{"compound": "Si(111), with one H on each top Si atom", "system": "etch step (*Si)GeCl3 + H2O(g) → *SiH + GeCl3(OH)(g) (H2O breaking the last Ge-Si back bond), 1.15 nm² cell", "method": "r²SCAN+rVV10", "change in zero-point energy from the adsorbed reactant to the transition state [eV]": -0.12, "ZPE correction to the transition-state energy relative to the separated reactants [eV]": -0.07, "change in zero-point energy upon adsorption, before reaction [eV]": 0.04, "ΔZPE of reaction (isolated reactants to isolated products) [eV]": -0.02}